We ran DFT-LDA on Ti3MoAl8 in Amm2 (uniaxial strain ∥ [100]: +1.5%) and found that its computed band gap is 0.00 eV.
We ran PW91 on KYSn2O6 in P4/mmm and found that its computed band gap is 1.56 eV.
When ordered HgS0.8Te0.2 in I-4m2 (under biaxial strain of +3% in the (100) plane) is calculated with DFT (PBEsol), the computed band gap is 0.00 eV.
When LaBiAl2O6 in P4_2/mcm is calculated with HSE06@PBE, the computed band gap is 4.23 eV.
When Ga5Al3Se8 in P3m1 (+1% biaxial strain in the (0001) plane) is calculated with PBE+D2, the computed band gap is 0.94 eV.
We ran PBE+D4 on In2GaN2Sb in P3m1 and found that its computed band gap is 0.00 eV.
We ran B3LYP on LaN3O6 in R3m (under biaxial strain of -2.4% in the (0001) plane) and found that its computed band gap is 4.47 eV.
When Pd6Ge2Si in P-6 (under biaxial strain of +0.5% in the (0001) plane) is calculated with SCAN, the computed band gap is 0.00 eV.